{"formula": "C6H4BrNO3", "sg": "No. 14", "xc": "HSE06+D3", "lattice constant a [Å]": 7.321, "lattice constant b [Å]": 10.80, "lattice constant c [Å]": 9.906, "density [g/cm³]": 1.960, "mean distance to the nearest neighbour [Å]": 1.216, "β of the conventional cell [°]": 109.4}